Crystal  Space group  Case  Functional  Remark  Result
GeSi7C2  R3m, rhombohedral  -3% (0001) biaxial strain, out-of-plane dimension fixed  DFT (PBEsol)  -  density of states N(E) averaged over approximately EF ± 0.2 eV 0.168 states/eV per atom; strain-induced change in total energy 20.21 meV/atom; mean in-plane stress (negative in compression) -6.836 GPa
VRh2Cu  Ama2  on the lattice of VRh2Pt  HSE06 hybrid DFT  -  density of states N(E) averaged over approximately EF ± 0.2 eV 0.352 states/eV per atom
HfCuSi2  P4/nmm, tetragonal  biaxially strained by -1.2% in the (001) plane  HSE06 hybrid DFT  -  density of states N(E) averaged over approximately EF ± 0.2 eV 0.308 states/eV per atom; strain-induced change in total energy 3.773 meV/atom; mean in-plane stress (negative in compression) -3.166 GPa
Sc2TeS  P63/mmc, hexagonal  -3.6% (0001) biaxial strain, out-of-plane dimension fixed  SCAN  -  density of states N(E) averaged over approximately EF ± 0.2 eV 0.279 states/eV per atom; strain-induced change in total energy 36.04 meV/atom; mean in-plane stress (negative in compression) -7.517 GPa
SrAg2Ga2  I4/mmm, tetragonal  -  WC  -  density of states N(E) averaged over approximately EF ± 0.2 eV 0.479 states/eV per atom
IrIn2  C2/m  +1.5% biaxial strain in the (001) plane  HSE06 hybrid DFT  -  density of states N(E) averaged over approximately EF ± 0.2 eV 0.341 states/eV per atom; strain-induced change in total energy 4.296 meV/atom; mean in-plane stress (negative in compression) 2.170 GPa
Y2Ga3Al3  Pmmm, orthorhombic  -  optB88-vdW  -  density of states N(E) averaged over approximately EF ± 0.2 eV 0.404 states/eV per atom
Cd4SnS5  I4/mmm, tetragonal  -  r²SCAN+SOC  -  density of states N(E) averaged over approximately EF ± 0.2 eV 0.084 states/eV per atom
BaCaMg  P4/nmm, tetragonal  -  HSE06 hybrid DFT  -  density of states N(E) averaged over approximately EF ± 0.2 eV 0.898 states/eV per atom; Hill-averaged shear modulus GH 6.79 GPa; E_VRH 17.69 GPa; C11 17.15 GPa; C12 13.42 GPa; C13 13.21 GPa
HfSeTe  P-3m1, trigonal  -  HSE06 hybrid DFT  -  density of states N(E) averaged over approximately EF ± 0.2 eV 0.176 states/eV per atom
CeFeGe3  I4mm  -2% uniaxial strain along [001]  rSCAN  doubtful: the average over energy may be far from the value at the Fermi level itself, and can even change the other way  density of states N(E) averaged over approximately EF ± 0.2 eV 0.918 states/eV per atom
TaCoIr2  I-4m2, tetragonal  -  HSE12s  -  density of states N(E) averaged over approximately EF ± 0.2 eV 0.480 states/eV per atom; mean magnitude of the group velocity on the Fermi surface 3.936 10⁵ m/s